{"compound": "lone manganese adatom on monolayer WS₂", "method": "r2SCAN+rVV10", "remark": "functionals disagree on its spin", "distance to the nearest S atom (at the easiest hop's saddle) [Å]": 2.58, "height above the clean surface's outermost atom (at the easiest hop's saddle) [Å]": 2.05, "Bader charge (at the easiest hop's saddle) [e]": 0.60, "magnitude of its Hirshfeld spin moment (at the easiest hop's saddle) [μB]": 5.29}